Simulation summary

GGA-PBEsol predicts that CdHgZn2Se4 in Pm has a formation energy from the elements of -0.5 eV/atom.
r2SCAN+D3(BJ) gives an isolated sheet of Hf3TiS8 in P2/m (1 layer) an electron affinity (EA) of 5.5 eV.
r²SCAN gives L10 PdAu (110) (12.0 Å film) (remark: doubtful: it includes the strain energy of another functional's geometry) an E_surf of 1.4 J/m².
SevenNet-l3i5+D3(BJ) (machine-learned potential) predicts that In3GaS4 in Cm has a volume of 25 Å³ per atom.
GGA-PBE predicts that a neutral Ga-on-Al antisite defect in GaAlAsSb in R3m (28-atom cell, from the pure elements) has an E_form of 0.2 eV.
GGA-PBE predicts that P substituting for S in a sheet of WSSe (1 in 12) (remark: doubtful) has a VBM depth below vacuum of 5.0 eV.
GGA-PBEsol gives GeSi3 (11-20) in R3m (15.5 Å film, hydrogen-capped) a VBM depth below vacuum of 4.5 eV.
r²SCAN predicts that a film, in (10-10) orientation, of molybdenum phosphide (about 14 Å thick, with As for the outermost P) has a density of states N(E) averaged over approximately EF ± 0.2 eV of 0.461 states/eV per atom.
r²SCAN gives Nb6PbSi in Pm-3 (remark: doubtful: the cell and its end members may not have kept one structure) an excess enthalpy over a mechanical mixture of Pm-3n Nb3Si and Pm-3n Nb3Pb of 34.27 meV/atom.
r²SCAN predicts that tetragonal hafnia (100) (3.6 Å film) has a VBM depth below vacuum of 6.4 eV.
GFN1-xTB (tight binding) predicts that Si2GeC in P6_3mc has a density of states N(E) averaged over approximately EF ± 0.4 eV of 0.078 states/eV per atom and an excess enthalpy over a mechanical mixture of P63mc SiC and P63mc SiGe of 272.0 meV/atom.
GGA-PBEsol predicts that PbSnSTe (100) in Pmmn (4.4 Å film) has an E_surf of 0.3 J/m².
GGA-PBE gives titanium monosilicide (100) in Cmmm (9.0 Å film) a density of states N(E) averaged over approximately EF ± 0.2 eV of 0.763 states/eV per atom.
PW91 predicts that the (11-20) surface of Ga2NP in P3m1 (7.1 Å film) has an electron affinity (EA) of 4.3 eV.
DFT-LDA predicts that MgCdZn8Se10 in Pm (remark: doubtful: it includes the strain energy of another functional's geometry) has a formation energy from the elements of -0.7 eV/atom.
HSE06@PBE gives Pb2SSe (110) in P4/mmm (12.2 Å film) an electron affinity (EA) of 3.2 eV.